* Ba1 Bi1 Br1 O2 (No. 12): vdW-DF3-opt2 mass density 6.60 g/cm3, E_hull (compound itself excluded from the hull) 31 meV atom⁻¹
* zincblende mercury selenide (No. 216): DFT-PBE mass density 7.57 g/cm3, E_hull (compound itself excluded from the hull) -203 meV atom⁻¹, E_coh 1.61 eV/atom, DOS at the Fermi level 0.01 per eV per atom [lab value: density 8.25 g/cm³ (sphalerite), cohesive energy 1.82 eV per atom (298 K)]